Computed values

Within PBEsol, Rb2P5N [Fmmm, no. 69] (remark: doubtful: the cell and its end members may not have kept one structure) is found to have an energy of mixing from RbN3 and RbP3 in the I4/mcm structure of 0.083 meV/atom.
Within PET-OMAD-S (machine-learned potential), Rb2P3N3 [Fmmm, no. 69] (remark: doubtful: the cell and its end members may not have kept one structure) is found to have an energy of mixing from RbN3 and RbP3 in the I4/mcm structure of 137.7 meV/atom.